Computed values

We ran rev-vdW-DF2 on an ordered monolayer of the carboxylic acid C12H25NO2 (R-COOH → RCOO* + ½ H2, R = 11-aminoundecyl) on pristine Rh(111) (4.02 molecules per nm², 1 per cell) (remark: this kind of calculation missed its lab check; such changes were mostly too negative) and found that its work function change upon coating is -1.27 eV.

When an ordered monolayer of the thiol C2H6S (R-SH → RS* + ½ H2, R = ethyl) on pristine Pt(111) (5 molecules per nm², 1 per cell) is calculated with optB88-vdW on rev-vdW-DF2 geometries (remark: this kind of calculation missed its lab check; such changes were mostly too negative; noisy by about 0.05 eV), the work function change upon coating is -2.35 eV.

We ran BEEF-vdW on rev-vdW-DF2 geometries on an ordered monolayer of the aminosilane C15H35NOSi (O-H* + R-SiMe2(NMe2) → O-SiMe2R* + HNMe2, R = 11-hydroxyundecyl) on (0001)-oriented α-Al<sub>2</sub>O<sub>3</sub> with a hydroxylated surface (15.3 bridging OH sites/nm²) (2.56 molecules per nm², 2 per cell) (remark: this kind of calculation missed its lab check; such changes were mostly too negative) and found that its vacuum level shift ΔE<sub>vac</sub> on coating, excluding band bending is -0.35 eV.

We ran rev-vdW-DF2 on an ordered monolayer of the alcohol C18H38O (R-OH → RO* + H*, R = octadecyl, H* on a surface anion) on adsorbate-free β-phase Ga<sub>2</sub>O<sub>3</sub>(010) (1.46 molecules per nm², 1 per cell) (remark: this kind of calculation missed its lab check; such changes were mostly too negative; includes a rearrangement of the surface) and found that its vacuum level shift ΔE<sub>vac</sub> on coating, excluding band bending is -0.15 eV.

When an ordered monolayer of the alkyne C12H5F17 (R-C≡CH → RCC* + ½ H2, R = 1H,1H,2H,2H-perfluorodecyl) on pristine Ru(0001) (3.17 molecules per nm², 2 per cell) is calculated with r²SCAN+rVV10 on rev-vdW-DF2 geometries (remark: this kind of calculation missed its lab check; such changes were mostly too negative), the work function change upon coating is 0.33 eV.

When an ordered monolayer of C6H6O (R-OH → RO* + H*, R = phenyl, H* on a surface anion) on bare tetragonal SrTiO3(001), SrO-ended (4.95 molecules per nm², 3 per cell) is calculated with r²SCAN+rVV10 on rev-vdW-DF2 geometries (remark: this kind of calculation missed its lab check; such changes were mostly too negative), the vacuum level shift ΔE<sub>vac</sub> on coating, excluding band bending is 3.00 eV.

When an ordered monolayer of the thiol C8H18S (R-SH → RS* + H*, R = octyl, H* on a surface anion) on clean monoclinic ZrO<sub>2</sub>(001) (2.48 molecules per nm², 2 per cell) is calculated with optB88-vdW on rev-vdW-DF2 geometries (remark: this kind of calculation missed its lab check; such changes were mostly too negative; the surface may rebuild to a lower form; includes a rearrangement of the surface), the vacuum level shift ΔE<sub>vac</sub> on coating, excluding band bending is -0.67 eV.

We ran BEEF-vdW on rev-vdW-DF2 geometries on an ordered monolayer of the thiol C8H18S (R-SH → RS* + ½ H2, R = octyl) on pristine Pd(111) (3.81 molecules per nm², 1 per cell) (remark: this kind of calculation missed its lab check; r2SCAN+rVV10's magnetism here may be an artefact; such changes were mostly too negative) and found that its work function change upon coating is -1.42 eV.

We ran rev-vdW-DF2 on an ordered monolayer of the phosphonic acid C6H7O3P (R-PO(OH)2 → RPO3H* + ½ H2, R = phenyl) on pristine Ag(111) (3.47 molecules per nm², 1 per cell) (remark: this kind of calculation missed its lab check; such changes were mostly too negative) and found that its work function change upon coating is -0.72 eV.

We ran optB88-vdW on rev-vdW-DF2 geometries on an ordered monolayer of the amine C8H19N (R-NH2 → RNH2*, R = octyl) on pristine Ta(110) (4.35 molecules per nm², 1 per cell) (remark: this kind of calculation missed its lab check; such changes were mostly too negative; noisy by about 0.05 eV) and found that its work function change upon coating is -2.79 eV.

When an ordered monolayer of the amine C6H7N (R-NH2 → RNH2*, R = phenyl) on pristine Ti(0001) (4.49 molecules per nm², 2 per cell) is calculated with optB88-vdW on rev-vdW-DF2 geometries (remark: this kind of calculation missed its lab check; r2SCAN+rVV10's magnetism here may be an artefact; such changes were mostly too negative; noisy by about 0.05 eV; not every molecule is bonded to the surface; a ring has leant over, and binds through its carbons; without spin, though the layer may be magnetic), the work function change upon coating is -1.78 eV.

We ran r²SCAN+rVV10 on rev-vdW-DF2 geometries on an ordered monolayer of the alcohol C12H26O (R-OH → RO* + H*, R = dodecyl, H* on a surface anion) on clean rutile GeO<sub>2</sub>(110) (4.2 molecules per nm², 3 per cell) (remark: this kind of calculation missed its lab check; sensitive to the slab's thickness; such changes were mostly too negative; protons moved, so the layer isn't quite the equation's product) and found that its vacuum level shift ΔE<sub>vac</sub> on coating, excluding band bending is -2.27 eV.

We ran r²SCAN+rVV10 on rev-vdW-DF2 geometries on an ordered monolayer of C6H6O (R-OH → RO* + ½ H2, R = phenyl) on pristine Au(111) (3.92 molecules per nm², 2 per cell) (remark: this kind of calculation missed its lab check; such changes were mostly too negative; without the herringbone reconstruction) and found that its work function change upon coating is -0.46 eV.

We ran rev-vdW-DF2 on an ordered monolayer of the thiol C7H8S (R-SH → RS* + ½ H2, R = benzyl) on adsorbate-free RuAl(110) (3.19 molecules per nm², 2 per cell) (remark: this kind of calculation missed its lab check; r2SCAN+rVV10's magnetism here may be an artefact; such changes were mostly too negative; a ring has leant over, and binds through its carbons) and found that its work function change upon coating is -1.37 eV.

When an ordered monolayer of the thiol C4H10S (R-SH → RS* + H*, R = butyl, H* on a surface anion) on bare La<sub>2</sub>O<sub>3</sub>(0001) in its hexagonal polymorph (4.99 molecules per nm², 2 per cell) is calculated with r²SCAN+rVV10 on rev-vdW-DF2 geometries (remark: this kind of calculation missed its lab check; such changes were mostly too negative; includes a rearrangement of the surface), the vacuum level shift ΔE<sub>vac</sub> on coating, excluding band bending is 0.02 eV.

When an ordered monolayer of the carboxylic acid C7H6O2 (R-COOH → RCOO* + ½ H2, R = phenyl) on bare Al(111) (4.15 molecules per nm², 2 per cell) is calculated with r²SCAN+rVV10 on rev-vdW-DF2 geometries (remark: this kind of calculation missed its lab check; such changes were mostly too negative; a thicker slab binds a little more weakly), the work function change upon coating is -1.74 eV.